crystal, space group, system, method, remark, result
clean β-Si3N4(0001) surface, -, "C atom (in CO; bonded to O, and to N and Si of the surface) of reacted Mo(CO)6 (split into C5MoO5 (on N and Si) and CO (on N and Si)), areal coverage of 0.67 per square nanometer", r²SCAN ΔSCF on r²SCAN+rVV10 geometries, "its lab check passed, but had no case like this; the surface is metastable, as it has a lower form; other products may be lower; less sure, as electrons probably drifted into a level that the hole pulls down", "C 1s BE (vs. E_vac of the adsorbate-free surface, one-point calibration to experiment) 292.68 eV"
reaction of TaCl5 with HBr to form TaBrCl4 and HCl in the gas phase, -, -, PBE0-D3(BJ)//ωB97X-D3(BJ), the same calculation in ωB97M-V missed its lab check on activation energies, activation enthalpy ΔH‡ at 298 K for the singlet pathway from isolated reactants 5.1 kJ/mol
"diamond(100)-2×1, clean, symmetric-dimer model", -, "O atom (bonded to H and C; donating an H bond to O) of intact adsorbed acetylacetone (enol), areal coverage of 0.99 per square nanometer", r²SCAN ΔSCF on r²SCAN+rVV10 geometries, "at best metastable, as a reacted form is lower", "O 1s BE (vs. E_vac of the adsorbate-free surface, one-point calibration to experiment) 537.41 eV"
solid Cr(C9H14Si)2 (C9H14Si has SMILES C[Si](C)(C)c1ccccc1), -, "molecular solid, SG P212121, 4 f.u./primitive cell", r²SCAN+rVV10//rev-vdW-DF2, the same calculation in rev-vdW-DF2 missed its lab check on differences between like compounds, "magnitude of the static lattice energy (vibrations neglected) 125.4 kJ/mol; molar enthalpy of sublimation at T = 298 K, taken as the electronic sublimation energy minus 2RT 120.4 kJ/mol"
Ru(0001) (clean), -, "band of the Ru-O stretch of O bonded to C and Ru (2 modes per cell) at the reacting site before the step W(CO)5* → W(CO)4* + CO* (earlier: W(CO)6 dissociates at its bond to CO), cell area 1.0 nm²", rev-vdW-DF2, not checked against measurements, surface-normal component of the infrared intensity per cell 0.3 km/mol
W(110) (clean surface), -, "C atom (in C4H10O2P; bonded to 3 H and C) of reacted BuPO3H2 (split into C4H10O2P (on W) and OH (on W)), areal coverage of 0.67 per square nanometer", PBEsol ΔSCF on r²SCAN+rVV10 geometries, "its lab check passed, but had no case like this; other products may be lower", C 1s core-level binding energy relative to E_F (calibrated against one experimental peak) 284.57 eV
"SiH3CH3(ads) → SiH2CH3(ads) + H(ads) on tetragonal WSi2(112) (Si termination, Si precoverage 14.5 nm⁻²)", -, surface cell area 1.24 nm², optB88-vdW//rev-vdW-DF2, the same calculation in rev-vdW-DF2 missed its lab check on clean surfaces' barriers; the surface itself rearranges; the layer rearranges into a lower form than its reference; an adsorbed state may be short-lived; the search may have missed a lower arrangement of the layer, reaction barrier measured from the adsorbed reactant 0.40 eV
amorphous In-Ga-Zn oxide (In:Ga:Zn = 2:1:2), -, "In atom (bonded to 5 O; 3.41 Å from the defect) at an O vacancy with one H 3.5 Å away (charge -1; as H on metal; the missing O was bonded to 1 In, 1 Ga and 1 Zn; the metals nearest to the vacant site are Zn at 1.7 Å, In at 1.9 Å, In at 2.4 Å, Zn at 3.3 Å and In at 3.4 Å)", r2SCAN, "such values missed their lab check, which had only other elements; a learned potential made the glass; it may ionize in a larger cell; metals trap two of the electrons, and in HSE06 such forms are almost never as stable as charge +1", ¹¹⁵In NQCC (C_Q) 184 MHz; EFG asymmetry parameter η 0.49
dissociative electron capture by TaF4(NiPr2) in the gas phase giving TaF4 + NiPr2⁻, -, -, r²SCAN-D4//ωB97X-D3(BJ), not checked against measurements, thermochemical onset at 0 K 3.00 eV
SiO2/4H-SiC(11-20) system with nitrogen incorporation, -, C atom (bonded to 1 C at 1.58 Å and 3 Si at 1.91 to 1.93 Å; bonded to the added C; 2.1 Å into the 4H-SiC from the interface) at C on Si's site (charge 0; 0.9 Å into the 4H-SiC from the interface) in a stack, PBEsol ΔSCF on HSE06 geometries, atoms' shifts narrowly missed their lab check; one small model of the interface, "C 1s binding energy minus its average over interior sites of the 4H-SiC without the defect 0.58 eV; initial-state component of the C 1s binding-energy shift, referenced to the average peak position inside pristine 4H-SiC 0.46 eV; final-state shift ΔE_final(C 1s) vs. the mean line inside defect-free 4H-SiC 0.12 eV"
a-SiO2 slab with a surface OH concentration of 4.1 per nm², -, "reaction O-H* + O-Sn(iPr)(NMe2)2* → (O)2Sn(iPr)(NMe2)* + HNMe2 (later ligand exchange; following O-H* + Sn(iPr)(NMe2)3 → O-Sn(iPr)(NMe2)2* + HNMe2; the grafted Sn is bonded to one O of the surface), 1.45 nm² supercell", RPBE//r²SCAN+rVV10, not checked against measurements; one patch of a glass that a learned potential made, "reaction energy to the separated products, at the best site found -0.25 eV"
a-In-Ga-O (cation ratio In:Ga = 1:2), -, "O atom (bonded to 3 Ga; to 1 In and 3 Ga without the defect; 3.42 Å from the defect) at an O vacancy (charge +2; the missing O was bonded to 3 In and 1 Ga; nearest metals Ga at 2.3 Å, In at 2.3 Å, In at 2.4 Å, In at 2.7 Å and Ga at 2.9 Å)", LAK on r²SCAN geometries, such values missed their lab check; a learned potential made the glass, C_Q (e²qQ/h) of ¹⁷O 3.84 MHz
"one Pb atom adsorbed on bare NiSi(010) (Pnma, b < a and b < c)", -, -, rev-vdW-DF2, "the same calculation in r2SCAN+rVV10 missed its lab check on barriers; the thin slab distorts; the surface is metastable, as it has a lower form", "surface migration energy by the hopping mechanism, easiest direction 0.504 eV"
"amorphous multicomponent oxide with In, Ga and Zn cations in a mole ratio of 5:1:6", -, "O atom (neighbours Zn at 2.00 Å (which has 4 O), In at 2.11 Å (5 O), In at 2.17 Å (5 O), In at 2.26 Å (4 O); 2.55 Å from the defect) at an O vacancy with one H 2.4 Å away (charge 0; as H on metal; the missing O was bonded to 2 In and 2 Zn; the metals nearest to the vacant site are In at 1.8 Å, In at 2.0 Å, In at 2.5 Å, Zn at 2.5 Å and Zn at 2.8 Å)", LAK on r²SCAN geometries, not checked against measurements; a learned potential made the glass; it may ionize in a larger cell; this form is never the stable one in HSE06, contact hyperfine parameter for O-17 -42.3 MHz; ¹⁷O hyperfine tensor eigenvalue closest to zero -34.0 MHz; principal ¹⁷O HFCC (middle in magnitude) -34.1 MHz; largest-magnitude principal value of the ¹⁷O hyperfine tensor -58.8 MHz
outward B diffusion at the (100) facet of ferromagnetic Ni, -, "θ_B = 1.8 nm⁻², IS: lowest subsurface minimum at depth ≤ 2.15 Å, FS: lowest on-surface minimum", BEEF-vdW + harmonic transition-state theory on rescaled rev-vdW-DF2 geometries and vibrations, not checked against measurements; a host atom moved far off its site, log₁₀[k(200 °C)/s⁻¹] 7.0; log₁₀[k(300 °C)/s⁻¹] 8.1; log₁₀[k(400 °C)/s⁻¹] 8.8
monoclinic HfO2, P2_1/c, "(v_O + v_O) complex, O sites with 4 Hf ligands, mean bond length 2.20 Å, and 4 Hf ligands, mean bond length 2.20 Å, net spin moment 0 μB when the charge is -2 and 1 μB when it is -3", HISS, "the spin is unsure; a lower electronic state was found; such barriers missed their lab check, and real ones can be far lower", "electron capture barrier E_b (classical, CCD, initial charge state q = -2) 0.06 eV; Marcus-theory energy barrier to electron capture, initial charge -2 0.06 eV"